MACE-MPA-0 (machine-learned potential) predicts that FePdCu2 in I-4m2, #119 has a VRH shear modulus G of 58.15 GPa, a polycrystalline Young's modulus (Hill) of 155.6 GPa, an elastic constant C11 of 200.2 GPa, an elastic constant C12 of 138.4 GPa, an elastic constant C13 of 139.9 GPa and an elastic constant C33 of 205.5 GPa.
DFT-LDA predicts that Pb2RuTaO6 in P4/mmm (remark: doubtful) has a formation energy of -2.11 eV/atom.
DFT (PBEsol) predicts that YRh3B in Pm-3m, #221 (fixed ScRh3B cell) has an electronic density of states near the Fermi level (within about 0.2 eV) of 0.634 states/eV per atom.
HSE06 hybrid DFT predicts that In2GaBSb4 in I-42m has a formation energy of 0.02 eV/atom.
PBEsol+D3 gives BaCa3O4 in Cmmm a calculated band-gap energy of 2.66 eV.
DFT-LDA gives Cd4SnSe5 in I-4, #82 (fixed Cd4ZnSe5 cell) an electron effective mass m* of 0.68 m_e.
M05 predicts that LaCu2BiO2Te2 in Cmm2, #35 has a threshold energy for strong absorption (10 per micrometer) of 2.844 eV, a reflectance R at λ = 589 nm of 29.28 %, an index of refraction at 589 nm of 3.358, an extinction coefficient κ (λ = 589 nm) of 0.035, an index of refraction at 193 nm of 2.786 and an extinction coefficient κ (λ = 193 nm) of 1.928.
PET-OMat-S (machine-learned potential) gives Sr2UMgO6 in Fm-3m a polycrystalline longitudinal elastic wave velocity vl of 5.444 km s⁻¹, a transverse elastic wave velocity in the polycrystal of 2.985 km s⁻¹ and a θD^el of 408.4 K.